{"formula": "Pm-3m AuZn(110) on top of P42/n Hf3Ge(110)", "xc": "r²SCAN+rVV10", "work of separation W_sep [J m⁻²]": 3.82, "shortest interatomic distance across the interface [Å]": 2.62, "ΔΦ (AuZn relative to Hf3Ge) [eV]": 1.09}
{"formula": "Pm-3m PrMg(100) on top of I4/mmm SrO2(001)", "xc": "r²SCAN+rVV10", "remark": "this method failed a lab check: work of separation", "work of separation W_sep [J m⁻²]": 8.10}
{"formula": "I41/amd BaCu2O2(100) on top of R-3m GeSb2Te4(0001)", "xc": "r²SCAN+rVV10", "work of separation W_sep [J m⁻²]": 0.53, "shortest interatomic distance across the interface [Å]": 2.53, "interface dipole Δ [eV]": -0.79}
{"formula": "C2/m AlNbO4(001) on top of R-3m CuInO2(11-20)", "xc": "r²SCAN+rVV10", "work of separation W_sep [J m⁻²]": 0.75, "shortest interatomic distance across the interface [Å]": 1.88, "interface dipole Δ [eV]": -0.04}
{"formula": "Cr(110) on rock salt-type MgO(001)", "xc": "r²SCAN+rVV10", "remark": "this method failed a lab check: a work of adhesion's change between two substrates", "work of separation W_sep [J m⁻²]": 0.90, "adhesion work (no more than twice the surface energy of the metal) [J m⁻²]": 0.90, "Young contact angle θY [deg]": 136}
{"formula": "I4/mcm TlInTe2(100) on top of P-3m1 Ge2Sb2Te5(0001)", "xc": "r²SCAN+rVV10", "work of separation W_sep [J m⁻²]": 0.24, "shortest interatomic distance across the interface [Å]": 3.69, "interface dipole Δ [eV]": 0.00}
{"formula": "RuAl(110) on rhombohedral perovskite-type LaAlO3(11−20)", "xc": "r²SCAN+rVV10", "remark": "this method failed a lab check: a work of adhesion's change between two substrates", "work of separation W_sep [J m⁻²]": 1.65, "adhesion work (no more than twice the surface energy of the metal) [J m⁻²]": 1.65, "Young contact angle θY [deg]": 113}
{"formula": "P-3m1 Sc2C(0001) on top of R-3c Ga2O3(0001)", "xc": "r²SCAN+rVV10", "remark": "this method failed a lab check: work of separation", "work of separation W_sep [J m⁻²]": 2.30}
{"formula": "Pm-3m BaNbO3(100) on top of Fm-3m PbS(100)", "xc": "r²SCAN+rVV10", "remark": "this method failed a lab check: work of separation", "work of separation W_sep [J m⁻²]": 1.50}
{"formula": "R-3 Pd20Te7(10-11) on top of Cmcm Ta3N5(001)", "xc": "r²SCAN+rVV10", "remark": "this method failed a lab check: work of separation", "work of separation W_sep [J m⁻²]": 1.77}
{"formula": "P21/c MoO2(010) on top of Pnma SnSe(100)", "xc": "r²SCAN+rVV10", "remark": "this method failed a lab check: work of separation", "work of separation W_sep [J m⁻²]": 0.35}
{"formula": "NiAl(110) on X1 oxyorthosilicate-type La2SiO5(−101)", "xc": "r²SCAN+rVV10", "remark": "this method failed its lab check", "work of separation W_sep [J m⁻²]": 1.27, "adhesion work (no more than twice the surface energy of the metal) [J m⁻²]": 1.27, "Young contact angle θY [deg]": 111}